Calculated properties

With r²SCAN, we obtain for interstitial N₂ in amorphous In-Zn-O (In:Zn = 1:3) (charge 0, as an N2 molecule, with N bonded to Zn at 2.23 Å, and N bonded to Zn at 2.38 Å) (remark: a learned potential made the glass) a N–N bond length of 1.100 Å, an ω_max of the defect (harmonic, host fixed) of 2304 cm-1 and a mean QTAIM charge of those N atoms of -0.08 e.